First-principles data

Q: What does DFT-PBEsol give for LiCd₂La₃Pd₃ (Amm2)?
A: The D_calc is 7.882 g/cm^3, the avg. NN distance rNN is 2.878 Å, the unit-cell edge length a is 4.125 Å, the length of lattice vector b is 13.15 Å, the lattice parameter c is 7.519 Å and the average distance between Li and its 6 nearest neighbours is 2.898 Å.

Q: What does DFT-HSE06 give for SrCaAl₄Po₈ (P422)?
A: The D_calc is 6.440 g/cm^3, the avg. NN distance rNN is 2.845 Å, the unit-cell edge length a is 8.464 Å, the lattice parameter c is 6.866 Å, the average distance between Sr and its 8 nearest neighbours is 3.597 Å and the average distance between Ca and its 8 nearest neighbours is 3.519 Å.

Q: What does DFT-r2SCAN give for In₃AlGa₂As₃Sb₃ (P31m)?
A: The D_calc is 5.298 g/cm^3, the avg. NN distance rNN is 2.559 Å, the unit-cell edge length a is 7.483 Å, the lattice parameter c is 7.116 Å, the average distance between Ga and its 4 nearest neighbours is 2.605 Å and the average distance between Al and its 4 nearest neighbours is 2.616 Å.

Task: estimate the DFT-HSE06 result for Pt₂SeSO₈ (Amm2).
Answer: D_calc 7.366 g/cm^3, avg. NN distance rNN 1.793 Å, average distance between Se and its 2 nearest neighbours 1.680 Å and average distance between S and its 2 nearest neighbours 1.495 Å

Q: What does DFT-HSE06 give for SrBi₂S₆ (P3̄1m)?
A: The D_calc is 4.602 g/cm^3, the avg. NN distance rNN is 2.647 Å and the average distance between Sr and its 6 nearest neighbours is 3.050 Å.

Q: What does DFT-r2SCAN give for Zr₈Pt₂InGa₅ (I4/mmm)?
A: The D_calc is 8.687 g/cm^3, the unit-cell edge length a is 4.314 Å, the lattice parameter c is 32.52 Å, the average distance between In and its 12 nearest neighbours is 3.068 Å and the average distance between Ga and its 12 nearest neighbours is 2.994 Å.

Q: What does DFT-r2SCAN give for Cs₄Au₄I₇Br₅ (Cmm2)?
A: The D_calc is 5.509 g/cm^3, the avg. NN distance rNN is 2.879 Å, the unit-cell edge length a is 11.52 Å, the length of lattice vector b is 11.54 Å, the lattice parameter c is 11.82 Å and the ⟨dNN⟩ for Br is 2.458 Å.

Q: What does DFT-r2SCAN give for Co₄Ge₆SnSi (Cm)?
A: The D_calc is 7.816 g/cm^3, the avg. NN distance rNN is 2.430 Å, the unit-cell edge length a is 5.657 Å, the length of lattice vector b is 10.87 Å, the lattice parameter c is 5.655 Å and the lattice angle β of the conventional cell is 91.45 degrees.

Q: What does DFT-r2SCAN give for Ir6Zn3AlGa2 (Cmmm)?
A: The D_calc is 15.46 g/cm^3, the avg. NN distance rNN is 2.590 Å, the unit-cell edge length a is 4.247 Å, the length of lattice vector b is 12.74 Å, the lattice parameter c is 6.016 Å and the average distance between Al and its 8 nearest neighbours is 2.587 Å.

Q: What does DFT-HSE06 give for ScGaAl₈N₁₀ (Cm)?
A: The D_calc is 3.599 g/cm^3, the avg. NN distance rNN is 1.898 Å, the unit-cell edge length a is 5.416 Å, the length of lattice vector b is 15.72 Å, the lattice parameter c is 5.414 Å and the lattice angle β of the conventional cell is 109.6 degrees.

Q: What does r2SCAN+D3(BJ) give for Hf₄Se₃STe₄ (Cm)?
A: The D_calc is 7.441 g/cm^3, the avg. NN distance rNN is 2.690 Å, the unit-cell edge length a is 13.18 Å, the length of lattice vector b is 7.653 Å, the lattice parameter c is 9.036 Å and the lattice angle β of the conventional cell is 133.0 degrees.

Task: estimate the DFT-PBEsol result for NaMg₂AlSeS₃ (Cm).
Answer: D_calc 2.442 g/cm^3, avg. NN distance rNN 2.377 Å, unit-cell edge length a 8.574 Å, length of lattice vector b 8.663 Å, lattice parameter c 6.535 Å and lattice angle β of the conventional cell 129.9 degrees

Task: estimate the r2SCAN+D3(BJ) result for HfTi₂Te₆ (P3̄1c).
Answer: D_calc 6.796 g/cm^3, avg. NN distance rNN 2.788 Å, unit-cell edge length a 6.667 Å, lattice parameter c 13.20 Å and average distance between Te and its 3 nearest neighbours 2.803 Å

Q: What does r2SCAN+D3(BJ) give for Ti2Br4ICl (Pm)?
A: The D_calc is 4.112 g/cm^3, the avg. NN distance rNN is 2.523 Å, the unit-cell edge length a is 6.571 Å, the length of lattice vector b is 5.988 Å, the lattice parameter c is 6.699 Å and the lattice angle β of the conventional cell is 117.7 degrees.

Task: estimate the HSE06+D3 result for Ge₃As₂Sb (C2/m).
Answer: D_calc 5.340 g/cm^3, avg. NN distance rNN 2.480 Å, unit-cell edge length a 16.32 Å, length of lattice vector b 3.887 Å, lattice parameter c 9.850 Å and lattice angle β of the conventional cell 102.9 degrees

Q: What does DFT-PBEsol give for FePt₆ (Immm)?
A: The D_calc is 19.91 g/cm^3, the avg. NN distance rNN is 2.691 Å, the unit-cell edge length a is 2.736 Å, the length of lattice vector b is 3.856 Å, the lattice parameter c is 19.39 Å and the average distance between Pt and its 12 nearest neighbours is 2.750 Å.